Simulation summary

Q: What does r2SCAN+D3(BJ) give for a sheet of Ni5AlSe2 [I4/mmm] (2 layers)?
A: The density of states N(E) averaged over approximately EF ± 0.2 eV is 0.448 states/eV per atom.

Q: What does BEEF-vdW give for Ta8Ni [I4/mmm]?
A: The density of states N(E) averaged over approximately EF ± 0.2 eV is 0.874 states/eV per atom.

Q: What does rev-vdW-DF2 give for a (111)-cut slab of Nb (~11 Å thick, outermost Nb replaced by Ti)?
A: The density of states N(E) averaged over approximately EF ± 0.2 eV is 1.362 states/eV per atom.

Task: estimate the BEEF-vdW result for ZrSi2-type HfGe2(100) (9.5 Å thick).
Answer: density of states N(E) averaged over approximately EF ± 0.2 eV 0.530 states/eV per atom

Task: estimate the MVS result for Mg2Pd4AuBi [R-3m].
Answer: density of states N(E) averaged over approximately EF ± 0.2 eV 0.344 states/eV per atom

Task: estimate the LDA result for the (100) surface of Pd8Cu3 [C2/m] (8.3 Å film).
Answer: density of states N(E) averaged over approximately EF ± 0.2 eV 1.447 states/eV per atom

Task: estimate the r²SCAN result for TiCoGa2 [Cmcm].
Answer: density of states N(E) averaged over approximately EF ± 0.2 eV 0.512 states/eV per atom

Task: estimate the BLYP result for Nb2VMo [Fm-3m].
Answer: density of states N(E) averaged over approximately EF ± 0.2 eV 1.246 states/eV per atom and mean carrier speed at the Fermi energy 4.894 10⁵ m/s

Q: What does HSE06 give for Hf3SiN [Cmcm]?
A: The density of states N(E) averaged over approximately EF ± 0.2 eV is 0.323 states/eV per atom.

Q: What does r2SCAN+SOC give for TaZn3(10-10) [P6_3/mmc] (11.9 Å thick)?
A: The density of states N(E) averaged over approximately EF ± 0.2 eV is 0.417 states/eV per atom.

Task: estimate the PBEsol result for the (101) surface of Au4Cu [I4/mmm] (11.3 Å film).
Answer: density of states N(E) averaged over approximately EF ± 0.2 eV 0.302 states/eV per atom

Q: What does HSE06 give for CaAu3Zn3(0001) [P6_3/m] (8.4 Å thick)?
A: The density of states N(E) averaged over approximately EF ± 0.2 eV is 0.331 states/eV per atom.